Simulation summary

formula	space group	system	method	remark	result
Cu2GeS2Te	Imm2	(1 0 0) surface, 7.8 Å thin film	r²SCAN	-	electron affinity χ 4.6 eV
C14 TaCo2	P6_3/mmc	Co-site Mn (MnCo) (site 1 of 2), 1 out of 24	r²SCAN	-	cell length a 4.803 Å; c 7.734 Å; average distance from the dopant site to its 6 nearest neighbors 2.414 Å; volume change per atom 0.366 %
MgSnC2O6	R-3	neutral O vacancy, 40-atom cell, from the pure elements	MACE-MPA-0 (machine-learned potential)	-	formation energy 4.8 eV
Sc2Ni6B	Fm-3m	-	PET-OMat-S (machine-learned potential)	-	minimum optical phonon frequency ω_min at the Γ point (imaginary modes negative) 110.9 cm⁻¹
NbS3-I	-	-	rVV10	-	mean density of states in a window of roughly ±0.4 eV centred on EF 0.181 states/eV per atom
PtCu4	I4/m	-	HSE	doubtful: it includes the strain energy of another functional's geometry	formation enthalpy -0.1 eV per atom
Li3TaO4	P2/c	Li-site Mg (MgLi) (site 3 of 3), 1 out of 12	HSE	doubtful: it includes the strain energy of another functional's geometry	substitution energy E_sub 1.5 eV
PdSe	P4_2/mmc	(1 0 1) surface, 12.7 Å thin film	MACE-MPA-0 (machine-learned potential)	-	E_surf 0.6 J m-2